First-principles data

1. dried amorphous SiO2, with strained, exposed Si and 1.4 free OH per nm², reaction PH3 → PH2* + H* (with the H going to the surface's O, opening one of the surface's Si-O bonds), 1.45 nm² cell, gas at 10 Pa: transition-state theory on ωB97M-V//r2SCAN+rVV10 (remark: r2SCAN+rVV10 missed its lab check on sticking probabilities; one patch of a glass that a learned potential made; the slab has a lower form) Arrhenius Ea of the reaction from the adsorbed state at 250 °C 1.09 eV, log10 of the first-order rate constant for reaction of the adsorbed species, in s⁻¹, at 250 °C 1.8, log kb (base 10, backward reaction, s⁻¹) at 250 °C -3.5, log10(r_fwd / s⁻¹) per site at 250 °C, reverse reaction neglected -5.1